Compound; Symmetry; Case; Functional; Remark; Result
MoCl₅ on Mo(110) with 5.3 preadsorbed Cl atoms per nm²; -; A = 1.12 nm²; rev-vdW-DF2; "this method missed its lab check on clean surfaces; the layer rearranges into a higher form than its reference, and a lower one may exist; it may split as it lands; an adsorbed state may be short-lived"; ΔΔE_ads vs. clean surface (positive = weaker binding) 1.74 eV
Ge on the Al site at the 180° domain boundary on the (10-10) plane in wurtzite AlN; -; IDB* zigzag wall, q = +1, 185 Å² of wall per defect; HSE06 on r²SCAN+rVV10 geometries; "not checked against measurements; uncorrected for its images' field, which can attract the wall"; "binding energy between defect and domain wall, Eb > 0 for attraction 0.020 eV; absolute domain-to-domain energy difference of the defect 0.000 eV"
2H-WS₂; P6₃/mmc; Al at an interstitial site; r²SCAN+rVV10 with HSE06 band edges; a lower state may be missing; "transition level ε(+/2+) measured from the VBM 0.41 eV; transition level ε(+/2+) measured down from the CBM 1.17 eV"
(100) surface of Si₀.₅Ge₀.₅ in the 2×1 reconstruction with one F at each end of every dimer; -; "etch step (*Si)2SiF2 → the surface without it + SiF2(g) (SiF2 leaving; once the site has reacted with 1 F2), attack on the 2.34 Å bond of Si, initial distances to F, F, Si and Si of 1.59, 1.59, 2.34 and 2.34 Å respectively, 1.22 nm² slab cell"; rev-vdW-DF2//r²SCAN+rVV10; "r2SCAN+rVV10 missed its lab check on desorption; one random arrangement of the alloy"; reaction energy for infinitely separated products 2.64 eV
an O vacancy near the interface of orthorhombic Hf0.5Zr0.5O2(100) on amorphous SiO2; -; 1.8 Å into the orthorhombic Hf0.5Zr0.5O2 from interface 1, at a site bonded to 2 Hf + 1 Zr; HISS; "one site in one model; a metastable level in HSE06; the same calculation in HSE06 missed its lab check"; "Et − EV (+1/0, o-Hf₀.₅Zr₀.₅O₂) 4.67 eV; Et − EV (0/-1, o-Hf₀.₅Zr₀.₅O₂) 5.96 eV; Et − EV (-1/-2, o-Hf₀.₅Zr₀.₅O₂) 5.87 eV"
tetragonal LuAg₄ intermetallic; I4/m; r2SCAN-relaxed structure; DFT-PBEsol; -; "ρ₀λ product along a (constant mean free path approximation) 16.5 ×10⁻¹⁶ Ω m²; ρ₀λ product along c (constant mean free path approximation) 13.9 ×10⁻¹⁶ Ω m²; constant-mean-free-path ρλ (harmonic mean over the three principal axes) 15.5 ×10⁻¹⁶ Ω m²"
aqueous cleavage of the B-O bond of B(OH)2-OSi(OH)3 (a cluster model of borosilicate glass) by acetic acid; -; 3 additional explicit H₂O, etchant at 1 mol L⁻¹, associative reaction path; LC-ωPBE-D3(BJ)/SMD//B3LYP-D4; this method missed its lab check; "Gibbs energy of activation at 25 °C taken as the largest increase from the reactants or any preceding minimum 65.0 kJ/mol; log10 k (Eyring, per bond, k in s⁻¹, 25 °C, 1 M etchant) 1.4"
amorphous In-Ga-Zn oxide (In:Ga:Zn = 1:2:1); -; "H atom (neighbours In at 1.88 Å (which has 5 O), In at 2.05 Å (5 O); nearest O at 2.62 and 2.73 Å) at an O vacancy holding one H (charge -1; as H on metal; the missing O was bonded to 2 In and 1 Ga; nearest metals Ga at 1.6 Å, In at 1.9 Å, In at 2.3 Å, In at 3.2 Å and Zn at 3.3 Å)"; HSE06 on r²SCAN geometries; "such values missed their lab check, which had only other elements; a learned potential made the glass; metals trap two of the electrons, and in HSE06 such forms are almost never as stable as charge +1; the sign means little, as η is near 1"; "²H quadrupole coupling C_Q (eQV_zz/h) -0.030 MHz; asymmetry parameter η of the electric field gradient tensor 0.99"